Formula & Symmetry & Case & Method & Remark & Result \\
\hline
HgIn4P4S(11-20) surface & R3m, no. 160 & 8.3 Å thick film & r2SCAN & - & computed smallest direct gap 1.716 eV \\
Y3Sc5N8 & C2/m, no. 12 & - & HSE06 & - & computed widest gap near the Fermi level 0.968 eV; computed gap between filled and empty levels 0.968 eV \\
Sc2Hf3N4(10-10) surface & P-3m1, no. 164 & 11.0 Å thick film & PBEsol & - & density of states within about 0.2 eV of the Fermi level 0.520 states/eV per atom \\
ordered Zr0.5Ti0.5Se2 & P2/m, no. 10 & Ge on the Se site (GeSe) (next to 2 Ti and 1 Zr), on 1 of 16 sublattice sites & HSE06+D3(BJ) & doubtful: it includes the strain energy of another functional's geometry & substitution energy 3.43 eV \\
Sr6Pt2Au(11-20) surface & P-31m, no. 162 & 7.4 Å thick film & r2SCAN & - & work function 2.55 eV \\
CsLiPbSe2 & C2/m & (100) surface, 7.6 Å film & r2SCAN & - & surface energy 0.06 J/m2 \\
CrIn2S4 & Imma & - & r2SCAN & - & net magnetic moment 0.54 μB/atom \\
YGe2NbO6(010) surface & Amm2, no. 38 & 9.3 Å thick film & HISS & - & computed band gap 4.27 eV \\
NiBi2O6(001) surface & P4_2/mnm, no. 136 & 14.7 Å thick film & LDA & - & density of states within about 0.2 eV of the Fermi level 0.495 states/eV per atom; spin polarisation near the Fermi level -14.35 %; largest spin moment on one atom 0.414 μB \\
Mn2GeBr6 & C2/m, no. 12 & atomically thin sheet, 1 monolayer & vdW-DF-C09 & - & ionization energy 6.02 eV \\
ScCoCuIn & F-43m, no. 216 & - & PBEsol & - & lowest optical phonon at the zone centre (negative if imaginary) 121.7 cm⁻¹ \\
Sc3Au2Cu & P-3m1, no. 164 & Hf on the Sc site (HfSc) (next to 4 Au and 4 Cu), 5.56% Hf-doped & HSE12s & - & density of states within about 0.4 eV of the Fermi level 0.513 states/eV per atom \\
beta-Ti3Au & Pm-3n, no. 223 & Co on the Au site (CoAu), 12.5% Co-doped & r2SCAN & - & density of states within about 0.4 eV of the Fermi level 1.069 states/eV per atom \\
ordered Zr0.25Ti0.75NiGe & P-43m, no. 215 & - & r2SCAN & - & hole mass (harmonic mean over directions) 0.737 m_e; shear modulus (Hill average) 91.81 GPa; Young's modulus (Hill average) 230.3 GPa; energy of mixing from TiNiGe and ZrNiGe in the F-43m structure 17.02 meV/atom; Poisson's ratio (Hill average) 0.254; longitudinal speed of sound in a polycrystal 6.365 km/s \\
In3BiSe(010) surface & P2_1/m, no. 11 & 8.9 Å thick film & HISS+SOC & doubtful: it includes the strain energy of another functional's geometry & surface energy 0.24 J/m2 \\
D03 Fe3Ge(110) surface & - & 8.0 Å thick film & PBEsol+DMFT & - & largest lasting moment of a d shell in the paramagnet 2.466 μB; largest instantaneous moment of a d shell 2.706 μB \\